Computed values

splitting of CH3NH* into CH3* and NH* on the Mo5Si3(110) surface with silicon as the outermost layer
functional: r2SCAN+rVV10//rev-vdW-DF2
remark: the same calculation in rev-vdW-DF2 missed its lab check
forward barrier E_a,fwd, referenced to the adsorbed reactant: 2.56 eV

reaction Rh(C2H4)(acac)* → Rh(acac)* + C2H4* on Rh(111), acac: acetylacetonate
functional: RPBE//rev-vdW-DF2
remark: the saddle has no imaginary mode on a rigid slab
forward barrier E_a,fwd, referenced to the adsorbed reactant: 0.13 eV

the reaction MoCl4* → MoCl3* + Cl* on Mo(110) precovered with 7.1 CH3 per nm², 1.12 nm² cell
functional: rev-vdW-DF2
remark: this method missed its lab check on clean surfaces' barriers
forward barrier E_a,fwd, referenced to the adsorbed reactant: 0.63 eV
transition-state energy relative to the gas-phase reactant: -1.68 eV
TS energy shift, covered minus clean surface, gas-referenced: 3.90 eV

the reaction cyclo[C(CH2CH3)CH2CH2CH2CH2CH2]* → cyclo[C(CH2CH3)CH2CH2CH2CH2CH]* + H* on Ru(10-15)
functional: r2SCAN+rVV10//rev-vdW-DF2
remark: the same calculation in rev-vdW-DF2 missed its lab check
forward barrier E_a,fwd, referenced to the adsorbed reactant: 0.18 eV

CH3CCH2N(CH3)CH3(a) → CH3CCHN(CH3)CH3(a) + H(a) on NiAl(110)-Al/Ni
functional: RPBE//rev-vdW-DF2
forward barrier E_a,fwd, referenced to the adsorbed reactant: 0.69 eV

the reaction CH3CH2O* → CH3CHO* + H* on Ir(111)
functional: rev-vdW-DF2
remark: this method missed its lab check
forward barrier E_a,fwd, referenced to the adsorbed reactant: 0.19 eV

elementary step SiH2Cl2* + * → SiH2Cl* + Cl* on TaSi2(10-12) with Si termination
functional: RPBE//rev-vdW-DF2
forward barrier E_a,fwd, referenced to the adsorbed reactant: 0.25 eV
transition-state energy relative to the gas-phase reactant: 0.28 eV

CNH2* dissociation to NH2* and C* over Si-terminated tetragonal WSi2 (112)
functional: rev-vdW-DF2
remark: this method missed its lab check; the surface itself rearranges
forward barrier E_a,fwd, referenced to the adsorbed reactant: 0.93 eV